Calculated properties

## CsAlTe<sub>2</sub> in C2/c, no. 15
r2SCAN+rVV10 results
calculated smallest direct band-gap energy E<sub>g</sub>,dir: 2.49 eV

## (100)-oriented GeIrS surface in P2<sub>1</sub>/c, no. 14
r2SCAN+rVV10 results
surface energy γ: 1.05 J/m²

## (001)-oriented Fe<sub>5</sub>CoB<sub>2</sub> surface in I-4m2, no. 119
r2SCAN results
surface energy γ: 2.72 J/m²

## PrCu2Al3 in P6/mmm
phonons alone in r2SCAN, at 300 K results
electronic mean free path ℓ at T = 300 K calculated with r²SCAN: 12.0 nm

## (211)-oriented Cs<sub>2</sub>HgSiTe<sub>4</sub> surface in I-42m, no. 121
r2SCAN+rVV10 results
surface energy γ: 0.29 J/m²

## HgAl<sub>2</sub>Te<sub>4</sub> in Pc, no. 7
DD-r2SCANH with spin-orbit coupling results
calculated band gap: 1.93 eV

## CsTiO(NO<sub>3</sub>)<sub>3</sub> in P2<sub>1</sub>, no. 4
r2SCAN results
magnetic moment per atom: 0.00 μB per atom

## NaLuF<sub>4</sub> in P-3, no. 147
r2SCAN results
formation energy per atom: -3.95 eV atom⁻¹

## Os<sub>2</sub>IrSi<sub>4</sub> in I4<sub>1</sub>/a, no. 88
r2SCAN, with independent particles results
extinction coefficient k of the film at 365 nm: 1.98
index of refraction of the film at 365 nm: 3.74

## spinel CaY<sub>2</sub>S<sub>4</sub>
r2SCAN results
formation energy per atom: -2.38 eV atom⁻¹

## Rb<sub>2</sub>Ba<sub>2</sub>ZrSb<sub>2</sub>Te<sub>2</sub> in C2/c, no. 15
r2SCAN results
formation energy per atom: -1.18 eV atom⁻¹

## cubic SrVO3 in Pm-3m
r2SCAN results
absolute reflectance anisotropy between polarizations at 633 nm: 0 points

## Cs<sub>6</sub>In<sub>3</sub>As<sub>5</sub> in Cmce, no. 64
r2SCAN+rVV10 results
calculated band gap: 0.73 eV

## CdPtO<sub>3</sub> in Cmcm, no. 63, temperature: 300
Boltzmann equation in PET-MAD, on a structure that the potential relaxed and DFT didn't results
MLIP-BTE fraction of phonon thermal conductivity arising from intermode tunneling at 300 K: 1.33 %
four-phonon scattering fraction for heat-carrying phonons at 300 K (BTE, MLIP): 9.1 %
Λ at κ<sub>cum</sub>/κ<sub>L</sub> = 0.5 (MLP-based phonon BTE, 300 K): 20.0 nm
a-axis lattice thermal conductivity at 300 K (BTE, machine-learned potential): 25.70 W/mK
κ<sub>ph</sub>,b (300 K, MLIP + BTE): 4.90 W/mK
c-axis lattice thermal conductivity at 300 K from the Boltzmann transport equation with a machine-learned potential: 13.14 W/mK

## LiMgMn2GeAs in P4mm, double counting: fixed, bands: r2scan, kelvin: 600, wavelength: 5000
r2SCAN+DMFT at 600 K with no U on the anions and a fixed double counting results
calculated paramagnetic-state gap in the dynamical mean-field theory calculation of optical properties: 0.0 eV
R(5000 nm) from DMFT: 71 %
α(5000 nm) from DMFT: 15.2 per μm
DMFT optical spectral weight below 0.5 eV relative to band theory: 73 %
solar-weighted absorptance of a smooth, flat surface from dynamical mean-field theory: 54 %
daylight transmittance of a 10 nm film of the metal from dynamical mean-field theory: 35 %

## alpha-AlF3 in R-3c, temperature: 300
r2SCAN results
κ<sub>L</sub> along the highest-κ direction at 300 K (r2SCAN, BTE): 25.52 W/mK
κ<sub>L</sub> (avg., isotopically pure, 300 K, r2SCAN-BTE): 20.65 W/mK
proportion of heat-carrying phonon scattering due to four-phonon interactions in an r2SCAN BTE calculation at 300 K: 7.0 %
r2SCAN BTE mean free path Λ<sub>50</sub> at 50% thermal conductivity accumulation at 300 K: 12.6 nm
lattice thermal conductivity along the a axis at 300 K from the Boltzmann transport equation with r2SCAN: 18.22 W/mK
κ<sub>L</sub> along b at 300 K (r2SCAN, phonon BTE): 18.22 W/mK
expt.: AlF3 (phase not stated): thermal conductivity 0.31 W/(m K) (cross-plane, 0.194-0.544 um film on sapphire)